r2SCAN+D4 run on joséite-A (Bi4TeS2) finished: calculated energy band gap = 0.00 eV